{"formula": "thermal atomic layer deposition of Ru on Ru(10-15) using CpRu(CO)2Et and HCOOH", "case": "doses: 10 Pa for 2 s then 100 Pa for 10 s, with 5 s purges", "xc": "a mean-field microkinetic model on r2SCAN+rVV10//rev-vdW-DF2 (worse than guessing on published processes)", "remark": "this model missed its lab check; every site acts as a step edge in the model; the precursor already loosens a ligand as it lands; the model has no sink for the precursor's carbon, so any that stays limits growth", "low-temperature edge of the ALD window for temperatures scanned from 50 to 400 °C [°C]": 300}
{"formula": "thermal ALD of rhodium films on Rh(111) from the β-diketonate precursor Rh(acac)(CO)2 with H2 as the second reactant", "case": "doses: 10 Pa for 2 s then 100 Pa for 10 s, with 5 s purges, acac: acetylacetonate", "xc": "a mean-field microkinetic model on rev-vdW-DF2 (worse than guessing on published processes)", "remark": "this model missed its lab check; the model has no sink for the precursor's carbon, so any that stays limits growth; the precursor may go on decomposing, so the real window may end far lower; the film may be impure; the window has gaps", "low-temperature edge of the ALD window for temperatures scanned from 50 to 400 °C [°C]": 125}
{"formula": "thermal ALD of RhSi on silicon-terminated RhSi(011) (MnP structure type, b < a < c) with RhF6 as the precursor followed by SiH4 as the co-reactant", "case": "doses: 10 Pa for 2 s then 100 Pa for 10 s, with 5 s purges", "xc": "a mean-field microkinetic model on RPBE//rev-vdW-DF2 (worse than guessing on published processes)", "remark": "this model missed its lab check; some by-products' volatility is assumed; saturation is unsure, as dense layers rebuild the surface; a dose's limit may be the assumed depth at some temperatures", "low-temperature edge of the ALD window for temperatures scanned from 50 to 400 °C [°C]": 50}
{"formula": "thermally activated ALD of Ir on the (111) face of iridium by dosing Ir(EtCp)(1,5-COD), then O2 and finally CH3OH in each cycle", "case": "doses: 10 Pa for 2 s then 100 Pa for 10 s then 100 Pa for 10 s, with 5 s purges, cod: 1,5-cyclooctadiene", "xc": "a mean-field microkinetic model on r2SCAN+rVV10//rev-vdW-DF2 (worse than guessing on published processes)", "remark": "this model missed its lab check; the model has no sink for the precursor's carbon, so any that stays limits growth", "low-temperature edge of the ALD window for temperatures scanned from 50 to 400 °C [°C]": 325}
{"formula": "molybdenum deposition on the (110) face of Mo by thermal ALD cycles of (η⁵-C5H4Et)2MoH2/O2", "case": "doses: 10 Pa for 2 s then 100 Pa for 10 s, with 5 s purges", "xc": "a mean-field microkinetic model on RPBE//rev-vdW-DF2 (worse than guessing on published processes)", "remark": "this model missed its lab check; the precursor already loosens a ligand as it lands; the model has no sink for the precursor's carbon, so any that stays limits growth; saturation is unsure, as dense layers rebuild the surface", "low-temperature edge of the ALD window for temperatures scanned from 50 to 400 °C [°C]": 225}